Calculated properties

Task: estimate the ωB97M-V/SMD//B3LYP-D4 result for the reaction of NH2OH, via its O atom, with the SnO2 cluster model Sn(OH)3-OSn(OH)3 that breaks the Sn–O bond in aqueous solution (1 M etchant, 3 more waters treated explicitly, bond from the metal to the incoming group forms first) (remark: this method missed its lab check; includes the metal's uptake of water; the metal may hold too few waters; forms with a further bridge, which can be much lower, were left out).
Answer: electronic energy of the first transition state relative to the separated reactants (Sn-O forms and H transfer) -162.2 kJ/mol, electronic energy of the intermediate relative to the separated reactants (with the bond whole and a new group other than water on the metal) -193.5 kJ/mol and electronic energy of the second transition state relative to the separated reactants (Sn-O breaks) -143.8 kJ/mol

Task: estimate the ωB97M-V/SMD//B3LYP-D4 result for Ge-Si bond oxidation in an aqueous medium with HO2⁻ as the oxidant (SiGe represented by a Ge(OH)2F-SiH3 cluster) (1 M etchant, +3 explicit H2O, multi-step oxidation) (remark: this method missed its lab check; no saddle was found, so a constrained structure stands in for it).
Answer: electronic energy of the first transition state relative to the separated reactants (Ge-O forms) -51.7 kJ/mol

Q: What does ωB97M-V/SMD//B3LYP-D4 give for the aqueous cleavage of the Ge-Si bond of GeH2-Si on an edge of a ten-atom cage cut from silicon and capped with H, as on a (100) face, with Si elsewhere (a cluster model of SiGe) by water (direct pathway with no adduct intermediate, in pure water, 3 extra water molecules treated explicitly) (remark: this method missed its lab check; no saddle was found, so a constrained structure stands in for it)?
A: The electronic energy of the first transition state relative to the separated reactants (Ge-O forms and Ge-Si breaks) is 129.5 kJ/mol.

Q: What does ωB97M-V/SMD//B3LYP-D4 give for the acetic acid-assisted hydrolysis of the Si-N bond of Si(NH2)3-N(SiH3)2 (a cluster model of silicon nitride) in aqueous solution (associative pathway, 3 additional explicit waters, etchant concentration 1 mol/L) (remark: this method missed its lab check; no saddle was found, so a constrained structure stands in for it)?
A: The electronic energy of the first transition state relative to the separated reactants (Si-O forms) is -48.0 kJ/mol.

Q: What does ωB97M-V/SMD//B3LYP-D4 give for the aqueous cleavage of the Si-O bond of Si(OSiH3)F2-OSiH3 (a cluster model of SiO2) by OH⁻ (2 further explicit waters, etchant at 1 mol/L, associative path) (remark: this method missed its lab check)?
A: The electronic energy of the first transition state relative to the separated reactants (Si-O forms and H transfer) is -34.0 kJ/mol, the electronic energy of the intermediate relative to the separated reactants (adduct) is -144.5 kJ/mol, the electronic energy of the second transition state relative to the separated reactants (Si-O breaks) is -78.9 kJ/mol and the electronic energy of the product complex relative to the separated reactants is -135.4 kJ/mol.

Q: What does ωB97M-V/SMD//B3LYP-D4 give for the aqueous cleavage of the Ga-N bond of [Ga(OH)3-NH2]⁻ (a cluster model of GaN in an alkali) by F⁻ (3 further explicit waters, etchant at 1 mol/L, a path on which the metal first binds the new group) (remark: this method missed its lab check; continuum solvation is poor at so high a charge; includes the metal's uptake of water; the metal may hold too few waters)?
A: The electronic energy of the first transition state relative to the separated reactants (Ga-F forms) is -45.1 kJ/mol.

Task: estimate the ωB97M-V/SMD//B3LYP-D4 result for the aqueous cleavage of the Si-N bond of SiF3-NHBH2 (a cluster model of SiBN) by F⁻ (3 further explicit waters, etchant at 1 mol/L, associative path) (remark: this method missed its lab check; no saddle was found, so a constrained structure stands in for it).
Answer: electronic energy of the first transition state relative to the separated reactants (Si-F forms) -32.9 kJ/mol

Q: What does ωB97M-V/SMD//B3LYP-D4 give for aqueous Ge-Si scission with F⁻ as the etching species (GeH2(SiH3)-SiH3 cluster for SiGe) (direct reaction in 1 M etchant without forming an adduct, 6 extra explicit solvent waters) (remark: this method missed its lab check; no saddle was found, so a constrained structure stands in for it)?
A: The electronic energy of the first transition state relative to the separated reactants (Ge-F forms and Ge-Si breaks) is 116.4 kJ/mol and the electronic energy of the second transition state relative to the separated reactants (Ge-O forms) is 120.1 kJ/mol.

Task: estimate the ωB97M-V/SMD//B3LYP-D4 result for the aqueous cleavage of the Ge-O bond of Ge(GeH3)3-OH (a cluster model of germanium) by HF2⁻ (associative pathway, 3 additional explicit waters, etchant concentration 1 mol/L) (remark: this method missed its lab check; no saddle was found, so a constrained structure stands in for it).
Answer: electronic energy of the first transition state relative to the separated reactants (Ge-F forms) -21.0 kJ/mol and electronic energy of the third transition state relative to the separated reactants (Ge-O breaks) -42.7 kJ/mol

Task: estimate the ωB97M-V/SMD//B3LYP-D4 result for the aqueous cleavage of the Ta-N bond of TaO(OH)2-NHTaO(OH)2 (a cluster model of the oxidised surface of a nitride of Ta) by HF2⁻ (3 further explicit waters, etchant at 1 mol/L, a path on which the metal first binds the new group) (remark: this method missed its lab check; includes the metal's uptake of water; the metal may hold too few waters; forms with a further bridge, which can be much lower, were left out).
Answer: electronic energy of the first transition state relative to the separated reactants (Ta-F forms) -177.1 kJ/mol, electronic energy of the first intermediate relative to the separated reactants (with the bond whole and a new group other than water on the metal) -249.6 kJ/mol, electronic energy of the second transition state relative to the separated reactants (Ta-F forms and H transfer) -204.1 kJ/mol, electronic energy of the second intermediate relative to the separated reactants (with the bond whole and a new group other than water on the metal) -277.6 kJ/mol and electronic energy of the third transition state relative to the separated reactants (Ta-N breaks) -227.2 kJ/mol